{"compound": "Cd3S4SeZn2", "space_group": "R3m, rhombohedral", "method": "revPBE+D3(BJ)", "K_0 [GPa]": 62}
{"compound": "AlGa3N8Sb4", "space_group": "P3m1, trigonal", "method": "r2SCAN+D3(BJ)", "DOS within ~0.4 eV of E_F [states/eV per atom]": 0.232}
{"compound": "CdMgSn2O6", "space_group": "R3", "system": "+2.4% biaxial strain in the (11-20) plane", "method": "PBE", "volume per atom [Å³ per atom]": 12.9}
{"compound": "FeNbTe4", "space_group": "Pm, monoclinic", "system": "biaxially strained by -1.5% in the (001) plane", "method": "rev-vdW-DF2", "unit-cell edge length a [Å]": 6.139, "lattice parameter b [Å]": 3.584, "cell parameter along the c axis [Å]": 13.16, "volumetric mass density [g/cm3]": 7.561, "avg. NN distance r_NN [Å]": 2.651, "d_min(Fe–first shell) [Å]": 2.460}
{"compound": "SnNbMoSe6", "space_group": "P3m1", "method": "vdW-DF-cx", "volume per atom [Å³ per atom]": 22.7}
{"compound": "CoFe3", "space_group": "Cmmm, orthorhombic", "system": "+0.75% uniaxial strain parallel to [001]", "method": "SevenNet-l3i5 (machine-learned potential)", "volume per atom [Å³ per atom]": 11.2}
{"compound": "Mg8S7Se", "space_group": "P3m1, trigonal", "system": "-1% uniaxial strain parallel to [0001]", "method": "PBEsol", "direction-averaged hole mass m_h (harmonic mean) [m₀]": 0.727, "E(ε) − E(0) [meV per atom]": 0.475, "σ (uniaxial, tension positive) [GPa]": -0.649}
{"compound": "AsNb3P2", "space_group": "Cm, monoclinic", "system": "Cm ordering, 25% unlike pairs", "method": "PBE", "DOS within ~0.4 eV of E_F [states/eV per atom]": 0.270}
{"compound": "CdCl2-type nickel iodide", "method": "rev-vdW-DF2", "remark": "not the ground state", "volume per atom [Å³ per atom]": 28.9}
{"compound": "AgCu5Pt2", "space_group": "Cmmm, orthorhombic", "system": "biaxially strained by +1.5% in the (010) plane", "method": "PBEsol", "E(ε) − E(0) [meV per atom]": 2.454, "average in-plane stress (σ_xx + σ_yy)/2 (tensile > 0) [GPa]": 2.173}
{"compound": "CN4Ta5", "space_group": "R-3m, rhombohedral", "system": "3 GPa", "method": "PBEsol", "unit-cell edge length a [Å]": 3.103, "cell parameter along the c axis [Å]": 37.88, "volumetric mass density [g/cm3]": 15.34, "avg. NN distance r_NN [Å]": 2.177, "d_min(Ta–first shell) [Å]": 2.165, "distance from Ta to its farthest first-shell neighbor [Å]": 2.244}
{"compound": "O4SiSn", "space_group": "Cmmm, orthorhombic", "system": "uniaxial strain ∥ [001]: +1%, transverse dimensions constant", "method": "PBE", "avg. NN distance r_NN [Å]": 1.860, "d_min(O–first shell) [Å]": 1.776, "distance from O to its farthest first-shell neighbor [Å]": 2.297}
{"compound": "CFe3Zn", "space_group": "Pm-3m, cubic", "method": "PBEsol", "volume per atom [Å³ per atom]": 10.4}
{"compound": "W3MoO12", "space_group": "Amm2", "system": "+1.2% uniaxial strain along [010]", "method": "r2SCAN", "distance from O to its farthest first-shell neighbor [Å]": 1.905, "average strain perpendicular to the loading direction [%]": -0.446}
{"compound": "ScSeTeTl", "space_group": "R3m, rhombohedral", "method": "r2SCAN", "remark": "doubtful: it includes the strain energy of another functional's geometry", "formation energy [eV per atom]": -1.27}
{"compound": "PZT 50/50 (Pb2ZrTiO6)", "space_group": "I4mm, tetragonal", "system": "biaxially strained by +1.5% in the (001) plane", "method": "PBEsol", "remark": "without LO-TO splitting", "highest phonon wavenumber at q = 0 (without LO–TO splitting) [cm⁻¹]": 791}